DFT results

DFT-LDA gives KInAs in C2/m (on the lattice of RbInAs) (remark: doubtful: the gap is so narrow that the bands may be crossed or inverted) a calculated direct band gap of 0.352 eV.
DFT (PBEsol) predicts that Li2CuAsS4 in I-42m has an electron effective mass of 0.38 m0.
DFT (PBEsol) gives IrNi4CuAl4 in Cm (+3% biaxial strain in the (100) plane) a DOS within ~0.2 eV of EF of 0.524 states/eV per atom, a strain energy of 15.33 meV atom⁻¹ and a mean in-plane stress σ∥ (positive = tensile) of 5.548 GPa.
DFT (PBEsol) gives HfMnIr2Co2Al2 in P-4m2 a DOS within ~0.2 eV of EF of 0.200 states/eV per atom, an electron spin polarization in an energy window around EF of 88.71 % and a maximum site-projected spin moment of 3.081 Bohr magnetons.